{"formula": "reaction Rh(acac)(CO)2(g) + 3 HCOOH(g) → Rh(s) + 10 CO(g) + 13/2 H2(g)", "case": "acac: acetylacetonate", "xc": "RPBE//rev-vdW-DF2", "remark": "this method missed its lab check, putting depositions too far uphill", "ΔE_rxn (electronic) [eV]": 10.37, "ΔG_rxn (200 °C, each gas at 1 bar) [eV]": 0.21, "ΔG_rxn (300 °C, each gas at 1 bar) [eV]": -1.52, "ΔG_rxn (400 °C, each gas at 1 bar) [eV]": -3.25}
{"formula": "the reaction Ti(CH3CH(CH3)O)4(g) + 2 Al(CH3)3(g) → TiAl(s) + Al(CH3CH(CH3)O)(CH3)2(g) + 5/6 CH3CH2CH3(g) + 13/6 CH3CHCH2(g) + 1/3 CH3CCH(g) + 3 CO(g) + 6 H2(g)", "xc": "RPBE//rev-vdW-DF2", "remark": "this method missed its lab check, putting depositions too far uphill", "ΔE_rxn (electronic) [eV]": 9.25, "ΔG_rxn (200 °C, each gas at 1 bar) [eV]": 1.28, "ΔG_rxn (300 °C, each gas at 1 bar) [eV]": -0.08, "ΔG_rxn (400 °C, each gas at 1 bar) [eV]": -1.45}
{"formula": "reaction of gaseous MoI4 with 2 Si2H6(g) to give solid MoSi2, 2 SiI2(g) and 6 H2(g)", "xc": "optB88-vdW//rev-vdW-DF2", "remark": "this method missed its lab check, putting depositions too far uphill", "ΔE_rxn (electronic) [eV]": -0.61, "ΔG_rxn (200 °C, each gas at 1 bar) [eV]": -3.49, "ΔG_rxn (300 °C, each gas at 1 bar) [eV]": -4.03, "ΔG_rxn (400 °C, each gas at 1 bar) [eV]": -4.57}
{"formula": "net deposition reaction of TiSi2(s) from Ti(N(CH3)2)4(g) and 6 SiH2Cl2(g), releasing 4 SiHCl3(g), 4 CH3NCH2(g) and 6 H2(g)", "xc": "RPBE//rev-vdW-DF2", "remark": "this method missed its lab check, putting depositions too far uphill", "ΔE_rxn (electronic) [eV]": 3.96, "ΔG_rxn (200 °C, each gas at 1 bar) [eV]": -0.91, "ΔG_rxn (300 °C, each gas at 1 bar) [eV]": -1.76, "ΔG_rxn (400 °C, each gas at 1 bar) [eV]": -2.62}
{"formula": "the reaction 1/2 [Cu(iPr-amd)]2(g) + [Al(CH3)2Cl]2(g) → Cu(s) + Al(iPr-amd)Cl2(g) + Al(CH3)3(g) + CH3(g)", "case": "iPr-amd: N,N'-diisopropylacetamidinate", "xc": "rev-vdW-DF2", "remark": "this method missed its lab check, putting depositions too far uphill", "ΔE_rxn (electronic) [eV]": 1.10, "ΔG_rxn (200 °C, each gas at 1 bar) [eV]": -0.25, "ΔG_rxn (300 °C, each gas at 1 bar) [eV]": -0.50, "ΔG_rxn (400 °C, each gas at 1 bar) [eV]": -0.75}
{"formula": "the reaction 11 HfCpCl3(g) + 1/2 Si2Cl6(g) → Hf2Si(s) + 9 HfCl4(g) + 55/2 C2H2(g)", "xc": "optB88-vdW//rev-vdW-DF2", "remark": "this method missed its lab check, putting depositions too far uphill", "ΔE_rxn (electronic) [eV]": 67.60, "ΔG_rxn (200 °C, each gas at 1 bar) [eV]": 45.02, "ΔG_rxn (300 °C, each gas at 1 bar) [eV]": 40.89, "ΔG_rxn (400 °C, each gas at 1 bar) [eV]": 36.74}
{"formula": "the reaction WO2Cl2(g) + 3/2 HCHO(g) → W(s) + 3/2 CO2(g) + 2 HCl(g) + 1/2 H2O(g)", "xc": "optB88-vdW//rev-vdW-DF2", "remark": "this method missed its lab check, putting depositions too far uphill", "ΔE_rxn (electronic) [eV]": 0.56, "ΔG_rxn (200 °C, each gas at 1 bar) [eV]": -0.25, "ΔG_rxn (300 °C, each gas at 1 bar) [eV]": -0.41, "ΔG_rxn (400 °C, each gas at 1 bar) [eV]": -0.56}
{"formula": "reaction Ir(hfac)(CO)2(g) + Zn(C2H5)2(g) → Ir(s) + Zn(C2H5)(hfac)(g) + C2H4(g) + 2 CO(g) + 1/2 H2(g)", "case": "hfac: hexafluoroacetylacetonate", "xc": "RPBE//rev-vdW-DF2", "remark": "this method missed its lab check, putting depositions too far uphill", "ΔE_rxn (electronic) [eV]": 1.37, "ΔG_rxn (200 °C, each gas at 1 bar) [eV]": -0.59, "ΔG_rxn (300 °C, each gas at 1 bar) [eV]": -0.95, "ΔG_rxn (400 °C, each gas at 1 bar) [eV]": -1.31}
{"formula": "the reaction Ta(CH3O)5(g) + 9/2 Al(CH3)3(g) → Al3Ta(s) + 3/2 Al(CH3O)(CH3)2(g) + 7/2 CO(g) + 21/2 CH4(g)", "xc": "RPBE//rev-vdW-DF2", "remark": "this method missed its lab check, putting depositions too far uphill", "ΔE_rxn (electronic) [eV]": -1.50, "ΔG_rxn (200 °C, each gas at 1 bar) [eV]": -7.08, "ΔG_rxn (300 °C, each gas at 1 bar) [eV]": -8.16, "ΔG_rxn (400 °C, each gas at 1 bar) [eV]": -9.20}
{"formula": "reaction Co(acac)3(g) + Si2H6(g) → CoSi2(s) + 3 CH3CCH(g) + 6 CO(g) + 15/2 H2(g)", "case": "acac: acetylacetonate", "xc": "optB88-vdW//rev-vdW-DF2", "remark": "this method missed its lab check, putting depositions too far uphill", "ΔE_rxn (electronic) [eV]": 13.19, "ΔG_rxn (200 °C, each gas at 1 bar) [eV]": 1.36, "ΔG_rxn (300 °C, each gas at 1 bar) [eV]": -0.73, "ΔG_rxn (400 °C, each gas at 1 bar) [eV]": -2.83}
{"formula": "reaction Co(CH2CHCH2)(CO)3(g) + 1/2 CH3OH(g) → Co(s) + 3/2 CH2CCH2(g) + 3/2 CO2(g) + 1/2 HCHO(g)", "xc": "RPBE//rev-vdW-DF2", "remark": "this method missed its lab check, putting depositions too far uphill", "ΔE_rxn (electronic) [eV]": 1.21, "ΔG_rxn (200 °C, each gas at 1 bar) [eV]": -0.21, "ΔG_rxn (300 °C, each gas at 1 bar) [eV]": -0.47, "ΔG_rxn (400 °C, each gas at 1 bar) [eV]": -0.73}
{"formula": "the reaction 2 Mo(N(CH3)2)4(g) + (CH3)2NNH2(g) → Mo2N(s) + 11/2 HN(CH3)2(g) + 7/2 CH3NCH2(g)", "xc": "rev-vdW-DF2", "remark": "this method missed its lab check, putting depositions too far uphill", "ΔE_rxn (electronic) [eV]": -0.81, "ΔG_rxn (200 °C, each gas at 1 bar) [eV]": -5.64, "ΔG_rxn (300 °C, each gas at 1 bar) [eV]": -6.58, "ΔG_rxn (400 °C, each gas at 1 bar) [eV]": -7.51}
{"formula": "net reaction Mo(CH2CHCHCH2)3(gas) + 5 NH3(gas) → Mo(solid) + 5 HCN(gas) + 7 CH4(gas)", "xc": "r2SCAN+rVV10//rev-vdW-DF2", "remark": "this method missed its lab check, putting depositions too far uphill", "ΔE_rxn (electronic) [eV]": 2.46, "ΔG_rxn (200 °C, each gas at 1 bar) [eV]": -2.77, "ΔG_rxn (300 °C, each gas at 1 bar) [eV]": -3.71, "ΔG_rxn (400 °C, each gas at 1 bar) [eV]": -4.64}
{"formula": "reaction Pt(CH2CHCH2)2(g) + 2 CH3CH2I(g) + H2(g) → Pt(s) + 5 C2H4(g) + 2 HI(g)", "xc": "rev-vdW-DF2", "remark": "this method missed its lab check, putting depositions too far uphill", "ΔE_rxn (electronic) [eV]": 1.72, "ΔG_rxn (200 °C, each gas at 1 bar) [eV]": -0.79, "ΔG_rxn (300 °C, each gas at 1 bar) [eV]": -1.26, "ΔG_rxn (400 °C, each gas at 1 bar) [eV]": -1.72}
{"formula": "reaction Ni(dmap)2(g) + 2/3 Si3H8(g) → NiSi2(s) + Hdmap(g) + CH3N(CH3)CH2C(CH3)O(g) + 8/3 H2(g)", "case": "Hdmap: 1-dimethylamino-2-propanol, dmap: 1-dimethylamino-2-propoxide", "xc": "RPBE//rev-vdW-DF2", "remark": "this method missed its lab check, putting depositions too far uphill", "ΔE_rxn (electronic) [eV]": -1.66, "ΔG_rxn (200 °C, each gas at 1 bar) [eV]": -3.89, "ΔG_rxn (300 °C, each gas at 1 bar) [eV]": -4.32, "ΔG_rxn (400 °C, each gas at 1 bar) [eV]": -4.74}
{"formula": "reaction 21/2 [AlH(CH3)2]2(g) + 9/4 [CuCl]4(g) → Cu9Al4(s) + 8 Al(CH3)3(g) + 9 Al(CH3)2Cl(g) + 21/2 H2(g)", "xc": "rev-vdW-DF2", "remark": "this method missed its lab check, putting depositions too far uphill", "ΔE_rxn (electronic) [eV]": -7.94, "ΔG_rxn (200 °C, each gas at 1 bar) [eV]": -18.49, "ΔG_rxn (300 °C, each gas at 1 bar) [eV]": -20.51, "ΔG_rxn (400 °C, each gas at 1 bar) [eV]": -22.54}
{"formula": "gas–solid reaction 2 AlH(CH3)2(g) + RuO4(g) → RuAl2(s) + 4 CO(g) + 7 H2(g)", "xc": "RPBE//rev-vdW-DF2", "remark": "this method missed its lab check, putting depositions too far uphill", "ΔE_rxn (electronic) [eV]": -0.80, "ΔG_rxn (200 °C, each gas at 1 bar) [eV]": -6.27, "ΔG_rxn (300 °C, each gas at 1 bar) [eV]": -7.19, "ΔG_rxn (400 °C, each gas at 1 bar) [eV]": -8.11}
{"formula": "the reaction 2 Ni(acac)2(g) + 7 AlH3(N(CH3)3)(g) → Ni2Al3(s) + 4 AlH2(acac)(g) + 7 N(CH3)3(g) + 13/2 H2(g)", "case": "acac: acetylacetonate", "xc": "r2SCAN+rVV10//rev-vdW-DF2", "remark": "this method missed its lab check, putting depositions too far uphill", "ΔE_rxn (electronic) [eV]": -8.05, "ΔG_rxn (200 °C, each gas at 1 bar) [eV]": -13.76, "ΔG_rxn (300 °C, each gas at 1 bar) [eV]": -14.84, "ΔG_rxn (400 °C, each gas at 1 bar) [eV]": -15.94}
{"formula": "the reaction 13 Al(CH3)3(g) + 5/2 [NiCl2]2(g) → Ni5Al3(s) + 10 Al(CH3)2Cl(g) + 19 CH3(g)", "xc": "optB88-vdW//rev-vdW-DF2", "remark": "this method missed its lab check, putting depositions too far uphill", "ΔE_rxn (electronic) [eV]": 13.10, "ΔG_rxn (200 °C, each gas at 1 bar) [eV]": 3.58, "ΔG_rxn (300 °C, each gas at 1 bar) [eV]": 1.92, "ΔG_rxn (400 °C, each gas at 1 bar) [eV]": 0.28}
{"formula": "reaction Ni(CH2CHCH2)Cp(g) + 8 HCOOH(g) → Ni(s) + 16 CO(g) + 13 H2(g)", "xc": "optB88-vdW//rev-vdW-DF2", "remark": "this method missed its lab check, putting depositions too far uphill", "ΔE_rxn (electronic) [eV]": 17.06, "ΔG_rxn (200 °C, each gas at 1 bar) [eV]": 0.59, "ΔG_rxn (300 °C, each gas at 1 bar) [eV]": -2.15, "ΔG_rxn (400 °C, each gas at 1 bar) [eV]": -4.90}
{"formula": "reaction Ni(iPr-amd)2(g) + 2 Al(CH3)2Cl(g) + 1/2 H2(g) → NiAl(s) + Al(CH3)Cl2(g) + 2 CH3CH(CH3)NC(CH3)NC(CH3)CH3(g) + 3 CH4(g)", "case": "iPr-amd: N,N'-diisopropylacetamidinate", "xc": "optB88-vdW//rev-vdW-DF2", "remark": "this method missed its lab check, putting depositions too far uphill", "ΔE_rxn (electronic) [eV]": -2.07, "ΔG_rxn (200 °C, each gas at 1 bar) [eV]": -3.80, "ΔG_rxn (300 °C, each gas at 1 bar) [eV]": -4.14, "ΔG_rxn (400 °C, each gas at 1 bar) [eV]": -4.47}
{"formula": "reaction TiCpCl3(g) → 1/4 TiC(s) + 7/2 C(s) + 3/4 TiCl4(g) + 5/4 CH4(g)", "xc": "r2SCAN+rVV10//rev-vdW-DF2", "remark": "this method missed its lab check, putting depositions too far uphill", "ΔE_rxn (electronic) [eV]": -1.51, "ΔG_rxn (200 °C, each gas at 1 bar) [eV]": -2.09, "ΔG_rxn (300 °C, each gas at 1 bar) [eV]": -2.19, "ΔG_rxn (400 °C, each gas at 1 bar) [eV]": -2.29}
{"formula": "the reaction Ru(hfac)2(CO)2(g) + 7/2 O2(g) → Ru(s) + 5 CF2O(g) + CO2(g) + 6 CO(g) + 2 HF(g)", "case": "hfac: hexafluoroacetylacetonate", "xc": "r2SCAN+rVV10//rev-vdW-DF2", "remark": "this method missed its lab check, putting depositions too far uphill", "ΔE_rxn (electronic) [eV]": -6.66, "ΔG_rxn (200 °C, each gas at 1 bar) [eV]": -14.79, "ΔG_rxn (300 °C, each gas at 1 bar) [eV]": -16.34, "ΔG_rxn (400 °C, each gas at 1 bar) [eV]": -17.89}
{"formula": "reaction 6 Ni(s) + Si2H6(g) → 2 Ni3Si(s) + 3 H2(g)", "xc": "rev-vdW-DF2", "remark": "not checked against measurements", "ΔE_rxn (electronic) [eV]": -4.14, "ΔG_rxn (200 °C, each gas at 1 bar) [eV]": -5.17, "ΔG_rxn (300 °C, each gas at 1 bar) [eV]": -5.36, "ΔG_rxn (400 °C, each gas at 1 bar) [eV]": -5.56}